Q: What does r2SCAN give for an In atom (bonded to 5 O; to 6 O without the defect; 2.36 Å from the defect) at an O vacancy (charge 0; the missing O was bonded to 1 In, 1 Ga and 1 Zn; nearest metals Zn at 1.3 Å, Ga at 2.0 Å, In at 2.4 Å, Ga at 3.2 Å and Ga at 3.5 Å) in a-InGaZnO4 model prepared by cooling at 270 K/ps (remark: not checked against measurements; a learned potential made the glass; with the core hole its sign may differ)?
A: The In 1s XPS binding energy shift (initial-state approximation) referenced to the mean of all In sites in the defect-free film is 0.27 eV and the In 1s binding energy shift in the initial-state approximation, relative to the same atom without the defect is 0.45 eV.